First-principles data

TASK predicts that an O vacancy near the o-HfO2(100)/a-Al2O3 interface (interface 1, depth 4.2 Å into a-Al2O3, 3 aluminum neighbors) (remark: one site in one model; shallow levels aren't counted; a lower structure may be missing) has an equilibrium defect charge state for EF at the orthorhombic HfO2 VBM of 2 e and a favored charge state at EF = EC of orthorhombic HfO2 of 0.00 e. DFT-r2SCAN gives an O vacancy near the o-HfO2(100)/a-SiO2 interface (site in the amorphous SiO2 film, 0.6 Å off interface 1, bonds to 1 hafnium and 1 silicon) (remark: one site in one model; shallow levels aren't counted; the carrier is trapped on other atoms nearby) an equilibrium defect charge state for EF at the orthorhombic HfO2 VBM of 2 e and a favored charge state at EF = EC of orthorhombic HfO2 of -2 e.